Simulation summary

At the DFT-r2SCAN level, near-interface trivalent silicon (two Si back bonds, one O back bond), HfO₂/SiO₂ bilayer on Si(001) (0.5 Å into the Si from interface 4, the lower (001) face of Si against SiO2, total charge 0, reaction: Si-H + H2S → Si-SH + H2) (remark: one path at one site in one model; not checked against measurements) shows an energy of the initial state with respect to a lone neutral passivated site and a free H₂S molecule of -0.51 eV and a transition-state energy ETS referenced to the isolated neutral passivated dangling bond and H₂S(g) of 1.06 eV.